Formula, Space group, System, Theory, Computed VBM–CBM gap [eV]
In3P2As(11-20) surface, "P3m1, #156", film 10.5 angstroms in thickness, HSE03, 1.41